r2SCAN predicts that ordered Na₀.₅Rb₀.₅Au in P4/mmm, #123 has an average volume per atom of 27.2 Å^3/atom.

LDA predicts that Os₂TiGe in Fm3̄m, #225 has a ΔE_f of -0.41 eV/atom.

HSE06 gives ordered Mg₁.₇₅Zn₀.₂₅Ge in P4̄3m, #215 an average volume per atom of 21.2 Å^3/atom.

r2SCAN gives RuNb₁₁ in Immm, #71 (remark: without LO-TO splitting) a highest Γ-point phonon frequency of 238 cm-1.

PET-OMat-S (machine-learned potential) gives TiMgCs₂Te₄ in I4̄2m, #121 (remark: without LO-TO splitting) a highest Γ-point phonon frequency of 275 cm-1.

HSE06 gives Pd₇Ca in Fm3̄m, #225 a minimum optical phonon frequency ω_min at the Γ point (imaginary modes negative) of 96.06 cm-1.

LDA predicts that Zr₄Sc in I4/m, #87 has a ΔE_f of 0.01 eV/atom.

PET-MAD-S 1.6+D3(BJ) (machine-learned potential) gives YZnPO in R-3m (+4.5% shear strain between [1-100] and [11-20]) a strain energy of 5.897 meV/atom and a shear stress of 2.626 GPa.